Calculated properties

[LDA] Y3ZnGa2 in P-3m1: electronic DOS in a window of about ±0.4 eV centered on the Fermi energy = 0.599 states/eV per atom